Simulation summary

β-tin(100) (space group I41/amd), 11.6 Å film / LDA / average DOS within approximately ±0.2 eV of the Fermi level 0.546 states/eV per atom
monoclinic FeCo3 (space group P2/m) / PBEsol / average DOS within approximately ±0.2 eV of the Fermi level 1.032 states/eV per atom / spin polarization near EF -57.23 % / largest atomic spin magnetic moment 2.465 μ_B
hexagonal ThAl2(11-20) (space group P6/mmm), 6.6 Å film / r²SCAN / average DOS within approximately ±0.2 eV of the Fermi level 0.936 states/eV per atom
tetragonal Co2Cu (space group I4/mmm) / PBE / average DOS within approximately ±0.2 eV of the Fermi level 0.943 states/eV per atom / mean magnitude of the group velocity on the Fermi surface 3.423 10⁵ m/s / spin polarization near EF -67.36 % / largest atomic spin magnetic moment 1.637 μ_B
rhombohedral dibarium nitride (space group R-3m) / r²SCAN / average DOS within approximately ±0.2 eV of the Fermi level 0.552 states/eV per atom / mean magnitude of the group velocity on the Fermi surface 3.031 10⁵ m/s
Pt2Ni3Cu, thin (001)-oriented layer, about 12 Å thick ({101} on the underlying tetragonal axes) / LDA (remark: doubtful) / average DOS within approximately ±0.2 eV of the Fermi level 1.748 states/eV per atom
hexagonal lutetium (space group P63/mmc) / PBE / average DOS within approximately ±0.2 eV of the Fermi level 1.627 states/eV per atom / mean magnitude of the group velocity on the Fermi surface 3.069 10⁵ m/s
hcp scandium(0001) (space group P63/mmc), 10.3 Å film / PBE / average DOS within approximately ±0.2 eV of the Fermi level 2.736 states/eV per atom
tetragonal thorium diantimonide (space group P4/nmm) / r²SCAN / average DOS within approximately ±0.2 eV of the Fermi level 0.372 states/eV per atom
YbSi, (001) film, about 8 Å thick / PBE / average DOS within approximately ±0.2 eV of the Fermi level 1.878 states/eV per atom
CsCl-type ruthenium monosilicide(110), 8.2 Å film / PBEsol / average DOS within approximately ±0.2 eV of the Fermi level 0.404 states/eV per atom
rock-salt lutetium bismuthide(001), 12.4 Å film / PBEsol / average DOS within approximately ±0.2 eV of the Fermi level 0.141 states/eV per atom
orthorhombic Cu2GeSe3 (space group Imm2) / PBE+D3(BJ) / average DOS within approximately ±0.2 eV of the Fermi level 0.145 states/eV per atom
MoP (space group P-6m2), (11-20) surface, 9.6 Å film / LDA / average DOS within approximately ±0.2 eV of the Fermi level 0.901 states/eV per atom
monoclinic VSn2SSe5 (space group Cm) / r²SCAN+rVV10 / average DOS within approximately ±0.2 eV of the Fermi level 0.278 states/eV per atom
2H-tantalum disulfide, 2D sheet, 1 layer / PBE / average DOS within approximately ±0.2 eV of the Fermi level 0.732 states/eV per atom